Calculated properties

r2SCAN+rVV10 gives the reaction SiH3* → SiH2* + H* (decomposition of an adsorbed fragment; the group's H moves to a surface Si atom that is two bonds from its site) at two neighbouring atoms of a step's edge (Si-SiH3 and bare Si) on bilayer-stepped 4H-SiC(000$\bar{1}$), otherwise H-saturated (periodic surface cell, 2.62 nm²) (remark: not checked against measurements) an energy of the products relative to the reactants of -0.10 eV.

harmonic transition-state theory on optB88-vdW//rev-vdW-DF2 predicts that H loss from CH$_3$OH* to give CH$_2$OH* and H* on the N-terminated (10$\bar{1}$1) facet of epsilon-TaN (remark: the same calculation in rev-vdW-DF2 missed its lab check on barriers) has a log10 of the forward rate constant in s⁻¹ at 200 °C of 3.9, a log10 of the forward rate constant in s⁻¹ at 300 °C of 5.3, a log10 of the forward rate constant in s⁻¹ at 400 °C of 6.3, a log10 of the reverse reaction rate per site in s⁻¹ at unit coverages and 300 °C of 0.1 and a log10 of the reaction probability per gas-surface collision at 300 °C of 0.0.

ωB97M-V//ωB97X-D3(BJ) gives the reaction SiH$_2$Cl$_2$⁺(g) → SiHCl$_2$⁺(g) + H(g) (remark: not checked against measurements) a reaction energy for dissociation at 0 K of 0.36 eV.

HSE06 gives a near-interface N dangling bond back-bonded to two Ga and one Al for Si$_3$N$_4$ on polar Al$_{0.25}$Ga$_{0.75}$N faces (1.0 Å into the Al0.25Ga0.75N from interface 2, the N face, (000-1), of Al0.25Ga0.75N against Si3N4, total charge +1, reaction: N-H + H on an anion → bare N + H2) (remark: one path at one site in one model; the bonds that change differ from those named; the end was held apart, and is no minimum; the H2 is bound to the site; a doubtful saddle; no saddle lies above both ends; more than one step, with one saddle converged; a lower spin state wasn't relaxed; not checked against measurements) an activation energy of the reverse reaction of 0.00 eV.

PBE0-D3(BJ)//ωB97X-D3(BJ) predicts that the gas-phase dissociation Sn(CH2Ph)Cl3 → SnCl3 + CH2Ph (remark: not checked against measurements) has a ΔE$_{diss}$(0 K) of 2.30 eV.

rev-vdW-DF2 on r2SCAN+rVV10 geometries predicts that the reaction Hf-O + H2 → Hf-H + H-O of one molecule with one Hf-O bond in a-HfO$_2$ (one typical site with d(Hf–O) = 2 Å, CN(attacked Hf) = 5 O, CN(leaving O) = 4 Hf, ∠Hf–O–Hf = 102°, 108° and 123° to this bond) (remark: not checked against measurements; a learned potential made the glass; other bonds change too; the search is unsure in glasses with a metal) has a reactant complex energy with respect to the isolated molecule and the empty glass of 1.31 eV.

r2SCAN+rVV10 gives iPrOH adsorbed on bare Cu(111) (coverage 1.14 per nm², intact) a Q$_{Bader}$(adsorbate), net of 0.00 e and a work function change upon adsorption of -0.97 eV.

DD-PBE0 predicts that fluorine substituting for oxygen in amorphous indium gallium zinc oxide (In:Ga:Zn = 3:1:2) (at the oxygen site whose three bonds to indium measured 2.03, 2.05 and 2.08 Å before defect formation) (remark: a learned potential made the glass; not checked against measurements; one site in one model) has a (+/-) CTL below the CBM of -0.56 eV.

ωB97M-V/SMD//B3LYP-D4 with no outer waters gives aqueous [Cu(C3H10N2)(H2O)3]²⁺ (square pyramidal, doublet, ligand bound by 2 amine N; ligand, in any protonation state: 1,3-diaminopropane) (remark: a structure keeps a stray imaginary mode) an orbital energy of the HOMO of -9.958 eV, an energy of the lowest unoccupied molecular orbital (which may be diffuse) of -0.726 eV, a continuum solvation free energy ΔG$_{solv}$ of -847.5 kJ mol⁻¹ and a dipole moment relative to the centre of mass of 3.96 D.

r2SCAN predicts that O interstitial in amorphous In-Ga-O (In:Ga = 1:5) (charge -2, as an oxide ion, with O bonded to Ga at 1.89 Å, Ga at 1.94 Å, Ga at 1.97 Å) (remark: a learned potential made the glass) has a harmonic frequency of the defect's highest localized mode with the host clamped of 619 1/cm and a Bader effective charge of that O of -1.33 e.

r2SCAN predicts that t-ZrO$_2$:Sc (P42/nmc) with 6.25% Sc on the cation sublattice and 1.56% charge-compensating V_O on the O sublattice (ε$_{xx}$ = ε$_{yy}$ = -2% referred to the polar phase's (111) plane, this phase's own lowest-energy orientation, one SQS realization, Zr$_{30}$Sc$_2$O$_{63}$) (remark: the same calculation in r2SCAN+rVV10 missed its lab check) has an average clamped static dielectric constant of 42.1, a strain-clamped static relative permittivity normal to the film, c axis at about 55° to the normal of 53.2, a smallest principal value of ε$_r$^S (static) of 19.2, a median principal value of the static relative permittivity tensor, constant strain of 38.9 and a highest principal component of the static clamped-strain permittivity of 68.3.

harmonic transition-state theory on RPBE//rev-vdW-DF2 predicts that the surface reaction CH$_2$CHCO(ads) + O(ads) → CHCHCO(ads) + OH(ads) on Rh(111) has a common logarithm of the rate constant of the forward reaction in s⁻¹ per site, at 200 °C and unit coverages of -1.3, a common logarithm of the rate constant of the forward reaction in s⁻¹ per site, at 300 °C and unit coverages of 1.3, a common logarithm of the rate constant of the forward reaction in s⁻¹ per site, at 400 °C and unit coverages of 3.1 and a log10 of the reverse reaction rate per site in s⁻¹ at unit coverages and 300 °C of 4.1.

LAK on r2SCAN geometries predicts that an O atom (bonded to 1 In, 1 Ga and 2 Zn; 3.32 Å from the defect) at an O vacancy (charge 0; the missing O was bonded to 3 In and 1 Zn; nearest metals Zn at 1.7 Å, In at 2.1 Å, In at 2.1 Å, In at 2.6 Å and In at 3.5 Å) in amorphous In-Ga-Zn oxide (In:Ga:Zn = 2:1:1) (remark: such values missed their lab check; a learned potential made the glass; the sign means little, as η is near 1) has a ¹⁷O quadrupolar coupling constant C_Q of 2.19 MHz.

r2SCAN ΔSCF predicts that an O atom (neighbours Zn at 2.00 Å (which has 4 O), In at 2.08 Å (5 O), In at 2.10 Å (6 O), Zn at 2.39 Å (5 O); 2.55 Å from the defect) at an O vacancy holding two H (charge 0; as two H on metals; the missing O was bonded to 2 In and 2 Zn; nearest metals Zn at 1.9 Å, In at 2.1 Å, In at 2.2 Å, Zn at 3.0 Å and Zn at 3.3 Å) in amorphous In-Zn mixed oxide with a molar In-to-Zn ratio of 1:2 (remark: not checked against measurements; a learned potential made the glass) has an O 1s binding energy relative to the average for oxygen in the defect-free film of -0.40 eV.

PBEsol ΔSCF on r2SCAN+rVV10 geometries predicts that a surface Ti atom (bonded to 5 N, and to Cl of the adsorbate; level with the adsorbate-free surface's top heavy atom; one of 4 alike) beside intact adsorbed TiCl4 on bare, unpassivated (100) TiN (surface coverage 0.86 nm⁻²) (remark: its lab check passed, but had no case like this) has a Ti 2p3/2 core-level shift with respect to the substrate line of 0.12 eV.

ωB97M-V//ωB97X-D3(BJ) predicts that gaseous ZrF4(AsH3) (name: (arsine)tetrafluorozirconium) (remark: not checked against measurements) has a vertical ionization energy of 11.40 eV, an adiabatic IE to a weakly bound cationic complex of fragments of 9.55 eV, an adiabatic EA of 0.33 eV and an anion vertical detachment energy of 1.28 eV.

r2SCAN ΔSCF on r2SCAN+rVV10 geometries gives a C atom (in C2H5Cl3Ta; bonded to 2 H, C and Ta) of the adsorbed product of the step O-TaCl4* + BEt3 → O-TaEtCl3* + BEt2Cl (earlier: TaCl5 binds at O-H and loses Cl as HCl) on α-cristobalite SiO$_2$ (101) with silanol number α$_{OH}$ = 4.9 nm⁻² (single silanols) (surface coverage 0.61 nm⁻²) (remark: not checked against measurements; the product may have lower forms) a core-level C 1s binding-energy shift (relative to C bonded to 3 H and C in gaseous BEt3) of -0.60 eV, an initial-state part of the C 1s shift (relative to C bonded to 3 H and C in gaseous BEt3) of 0.90 eV and a final-state (screening) part of the C 1s shift (relative to C bonded to 3 H and C in gaseous BEt3) of -1.50 eV.

r2SCAN ΔSCF on r2SCAN+rVV10 geometries predicts that a surface Ga atom (bonded to 5 O; 4.3 Å below the adsorbate-free surface's top heavy atom) beside intact adsorbed SiF4 on amorphous InGaZnO$_4$ with 6.9 OH groups/nm² (surface coverage 0.86 nm⁻²) (remark: its lab check passed, but had no case like this; one small patch, and a learned potential made the glass; the surface is metastable, as it has a lower form; a bond of the surface opens) has a Ga 2p3/2 core-level shift with respect to the substrate line of 0.22 eV, an initial-state component of the Ga 2p3/2 binding energy shift with respect to the substrate line of 0.05 eV and a screening component of the substrate-referenced gallium 2p3/2 binding-energy shift of 0.17 eV.

HSE06 gives the point defect La$_\text{Zr}$ in HZO in Pc (polar orthorhombic phase, Hf and Zr in alternate (001) planes, charge +1, spin 1, about C1 symmetry, nucleus: La with 8 O at 2.29 to 3.00 Å, part of the defect, 4.72 Å from the atom with the most spin) (remark: a lower, rearranged state exists; the defect's images may have set the spin's place; the isotropic part lacks core polarization) an isotropic HFCC for lanthanum-139 of 68.7 MHz and an axial component T of the ¹³⁹La A-tensor (A∥ = a$_{iso}$ + 2T) of 21.9 MHz.

r2SCAN gives La7Pt3 in P63mc (r2SCAN structure) a Sharvin conductance per unit area through the (0001) plane of 0.261 ×10¹⁵ S/m², a Sharvin conductance per unit area through the (10$\bar{1}$0) plane of 0.201 ×10¹⁵ S/m², a Sharvin conductance per unit area through the (11$\bar{2}$0) plane of 0.205 ×10¹⁵ S/m² and a Sharvin conductance per unit area through the (10$\bar{1}$1) plane of 0.240 ×10¹⁵ S/m².

ωB97X-D3(BJ) predicts that gaseous RuOI2 (name: diiodooxoruthenium) (remark: a ground state's spin is unsure) has a Ru–O separation of 1.590 Å, a ruthenium–iodine distance (centre to ligand) of 2.492 Å, a bond angle ∠(I–Ru–I) of 112 deg and a ∠I–Ru–O of 124 deg.

r2SCAN-D4/SMD//B3LYP-D4 gives the aqueous cleavage of the Si-H bond of SiH(SiH3)2-H (a cluster model of silicon) by OH⁻ with N(CH3)4⁺ (associative mechanism, not the lowest pathway located, 3 additional explicit waters, preformed etchant complex at 1 mol/L) (remark: this method missed its lab check) an overall free-energy barrier ΔG‡ (25 °C, largest climb from the reactants or any earlier minimum) of 77.6 kJ mol⁻¹.

DD-PBE0 predicts that O interstitial in 5:1:6 (In:Ga:Zn) amorphous In-Ga-Zn oxide (at a site where it rests at charge 0 as a peroxide ion, with O bonded to In at 2.24 Å, In at 2.31 Å, Zn at 2.42 Å, and O bonded to In at 2.20 Å, In at 2.31 Å, In at 2.35 Å) (remark: a learned potential made the glass; not checked against measurements, and a related check on crystals missed; a single hole may be bound too weakly; one site in one model) has an effective correlation energy U of -1.25 eV.

LC-ωPBE-D3(BJ)/SMD//B3LYP-D4 gives the reaction of HF with SiHF$_2$(GeH$_3$) in water to give SiHF$_3$ and GeH$_4$ (solutes in molecular (undissociated) form, 1 M in pure water, implicit solvation only) (remark: checked against only a few measurements; the continuum hydrates HF too weakly) a reaction free energy at 25 °C of -127.5 kJ mol⁻¹.

RPBE//rev-vdW-DF2 predicts that the reaction tmm* + O* → CH2C(CH)CH2* + OH* on Ru(10-11) (tmm: trimethylenemethane) (remark: not checked against measurements) has an energy of reaction with all species adsorbed separately of 0.55 eV.

r2SCAN+rVV10 gives the band of the antisymmetric Si-H stretch of SiH2 bonded to Si (one mode per cell) at the reacting site after the step Si2H6(g) → Si2H5* + H* (at the two atoms of one dimer (bare Si and bare Si)) on clean Si0.75Ge0.25(001)-2×1 (supercell cross-section 2.4 nm²) (remark: the product may have lower forms) a mean bond length ⟨r⟩ of the stretching bonds of 1.485 Å and a Cartesian IFC between the bonded atoms in the bond direction of 16.8 eV/Å².

RPBE//rev-vdW-DF2 predicts that the elementary step Al(CH$_3$)$_2$ClF* → Al(CH$_3$)$_2$Cl* + F* at the Al/Rh-terminated (110) surface of RhAl (remark: only an estimate, as no saddle converged) has a forward activation barrier from the adsorbed reactant of 1.05 eV.

r2SCAN gives zirconium diboride in P6/mmm (AlB$_2$-type, (10$\bar{1}$0)[0001] shear, other stress components relaxed) (remark: past the peak, where the crystal may have given way) an energy increase ΔE relative to the unsheared crystal at 27.6% shear strain of 527.6 meV atom⁻¹.

HSE06 (relaxed in HSE06) gives N on O's site in amorphous In-Ga oxide (In:Ga = 1:2) (at an O site originally bonded to Ga at 1.89 Å, Ga at 2.10 Å, In at 2.21 Å, In at 2.24 Å) (remark: a learned potential made the glass; not checked against measurements, and a related check on crystals missed; one site in one model) a reaction energy for filling the oxygen vacancy with ½N$_2$ (charge state 0 → -1, Fermi level at the CBM, negative if favorable) of -0.23 eV and a reaction energy for filling the oxygen vacancy with ½N$_2$ (charge state +2 → -1, Fermi level at the CBM, negative if favorable) of 0.06 eV.

RPBE ΔSCF on r2SCAN+rVV10 geometries gives a C atom (in CH2F; bonded to 2 H and F, and to Si of the surface) of reacted CH2F2 (split into CH2F (on Si) and F (on Si)) on clean (010) face of orthorhombic NiSi (Pnma, shortest axis b) (surface coverage 0.89 nm⁻²) (remark: its lab check passed, but had no case like this; the thin slab distorts; the surface is metastable, as it has a lower form; other products may be lower) a C 1s core-level binding energy relative to E$_F$ (calibrated against one experimental peak) of 285.44 eV.

PBE0-D3(BJ) gives gaseous AlBr3(py) (py: pyridine) an Al-Br bond length (central atom to ligand) of 2.277 Å, an Al-N bond length (central atom to ligand) of 1.984 Å, a central Al atomic charge from intrinsic atomic orbitals of 0.79 e and a Bader charge of the central Al atom of 2.38 e.

ωB97M-V/C-PCM//B3LYP-D4 gives the aqueous oxidation of the Si-Si bond of SiH3-SiH3 (a cluster model of silicon) by H2O2 with H3O⁺ (3 further explicit waters, etchant at 1 mol/L, its parts already together, one-step oxidation) (remark: this method missed its lab check) an overall free-energy barrier ΔG‡ (25 °C, largest climb from the reactants or any earlier minimum) of 127.5 kJ mol⁻¹ and a per-bond log10 TST rate (rate in s⁻¹) for 1 M preassociated etchant at T = 25 °C of -9.5.